Computed values

1. ZnC4O4N6H10Cl2 (P2_1/c): HSE06+D3 net spin moment 0.0 μB/atom